Computed values

SnNa₂F₆ (P4₂/mnm) by hybrid DFT (HSE06) -> E_f -2.81 eV/atom
UPd2Si2 (I4/mmm), (103) surface by DFT (r2SCAN) -> E_surf 1.43 J m⁻²